Computed values

Ca5 Se8 Y2 in Immm, ion: Ca, by: vacancy, directions: 3
functional: r²SCAN (on a learned potential's structures, which DFT didn't relax again where its forces were small, with any size correction from that potential's own relaxations)
migration barrier for Ca by vacancies in all three directions: 1.51 eV